3C-SiC (F-43m) with Al on 0.926% of the C sites (4.5×10²⁰ cm⁻³), periodic array of neutral dopants, at the undoped r2SCAN lattice, no spin-orbit coupling by r²SCAN (remark: not checked against measurements) -> band velocity relative to the undoped band's (corrected for the array's band folding, valence band, at the level that one hole per dopant would reach) 0.96, unfolded valence-band spectral weight retained at the filling level for one hole per dopant atom 82 %, share of the band on Al (valence band, at the level that one hole per dopant would reach) 0.2 %, share of the band on the replaced atom before doping (valence band, at the level that one hole per dopant would reach) 0.7 %
amorphous In-Ga-Zn oxide (In:Ga:Zn = 2:1:1), O atom (bonded to 2 In and 1 Zn; 3.77 Å from the defect) at interstitial H (charge +1; as a hydroxyl; nearest metals Zn at 2.3 Å, In at 2.6 Å, In at 2.7 Å, In at 2.9 Å and In at 2.9 Å) by HSE06 on r²SCAN geometries (remark: such values missed their lab check; a learned potential made the glass) -> NQCC C_Q for ¹⁷O 2.97 MHz